DFT results

Crystal & Space group & System & Theory & Result \\
\hline
Ba$_{4}$O$_{3}$ & R$\bar{3}$m & at 1 GPa & SCAN+rVV10 & DOS within ~0.2 eV of E$_{F}$ 0.359 states/eV per atom \\
Sc3VRu4 & R-3m & +1.5% biaxial strain in the (0001) plane & r2SCAN meta-GGA & DOS within ~0.2 eV of E$_{F}$ 0.541 states/eV per atom; strain energy per atom 5.436 meV atom⁻¹; half-trace of the in-plane stress tensor (compression negative) 3.827 GPa \\